HfC (hafnium carbide) (Fm-3m), rhenium impurity atoms dissolved, element-rich limits at μi = μi(pure element) or where a vacancy formation energy reaches zero, other compounds neglected by RPBE on r2SCAN geometries (remark: the same calculation in r2SCAN missed its lab check; this route is in doubt) → equilibrium activation energy of diffusion by Hf vacancies, from its most stable site (Hf-rich) 11.41 eV, equilibrium activation energy of diffusion by Hf vacancies, from its most stable site (C-rich) 10.29 eV